Calculated properties

With r²SCAN, we obtain for Cs2SrMnI2Br4 in I4/mmm (remark: doubtful: the cell and its end members may not have kept one structure) an energy of mixing from Cs2SrMnBr6 and Cs2SrMnI6 in the Fm-3m structure of 6.061 meV/atom.